PBEsol run on orthorhombic As1 Ga2 In1 P2 (No. 44) finished: V/N = 23 Å^3/atom